First-principles data

Be2Ni2Mn (#107) was studied in DFT (r2SCAN), where its volume equals 9.8 Å³/atom.
Within DFT (r2SCAN), SnCo3GeS2 (#166) is found to have a bulk modulus of 116 GPa.
MgBeSiC2 (P3m1) was studied in DFT (r2SCAN), where its volume equals 9.5 Å³/atom.
Within DFT (r2SCAN), PtMg6O8 (#225) is found to have a density of 5.15 g/cm³ and a cohesive energy of 5.10 eV/atom.
Within DFT (r2SCAN), NaAl(BF4)F3 (R3) is found to have a density of 1.87 g/cm³ and a cohesive energy of 5.01 eV/atom.
Be5MgP4 (#115) was studied in DFT (r2SCAN), where its density equals 2.20 g/cm³, its energy above competing phases equals 167 meV/atom and its cohesive energy equals 3.71 eV/atom.
Al2BaNaSi2 (#164) was studied in DFT (r2SCAN), where its density equals 2.93 g/cm³, its energy above competing phases equals 62 meV/atom, its cohesive energy equals 3.52 eV/atom and its states at Fermi level equals 0.29 per eV per atom.
Zn2AuPt (#123) was studied in DFT (PBE), where its volume equals 15.4 Å³/atom.
Tl2Rb2Se5 (#15) was studied in r2SCAN+rVV10, where its volume equals 34.7 Å³/atom.
rutile SnO2 was studied in r2SCAN+rVV10, where its bulk modulus equals 213 GPa. When it is measured, the bulk modulus is 205 GPa.
Within DFT (PBE), V5Li2F12 (#149) is found to have a volume of 11.9 Å³/atom.
Within DFT (r2SCAN), Au2O (#224) is found to have a net magnetic moment of 0.00 μB/atom.